First-principles data

amorphous WO3 with 4.1 OH/nm² (model of the native oxide on W), reaction O-H* + RuO4 → O* and (RuO4·H)*, 1.46 nm² supercell | r2SCAN+rVV10 (remark: one patch of a glass that a learned potential made) | d_TS(H–O) of the bond formed in the reaction: 1.05 Å | d_TS(O–H) of the bond cleaved in the reaction: 1.47 Å | TS imaginary frequency (lower bound): 368 cm^-1